monoclinic Zn2GeSiN4 in No. 7 | DFT-PBE | shortest distance from N to its first shell of neighbours: 1.755 Å | longest distance from N to its first shell of neighbours: 2.083 Å
Hf3Zr3C2N2 in Pm | DFT (LDA) | shortest distance from N to its first shell of neighbours: 2.197 Å | longest distance from N to its first shell of neighbours: 2.302 Å
monoclinic ordered Sc0.5In0.5N in No. 8 | DFT-PBE | shortest distance from N to its first shell of neighbours: 2.105 Å | longest distance from N to its first shell of neighbours: 2.205 Å
monoclinic HfZrCN in No. 11 | DFT-PBEsol | shortest distance from N to its first shell of neighbours: 2.272 Å | longest distance from N to its first shell of neighbours: 2.329 Å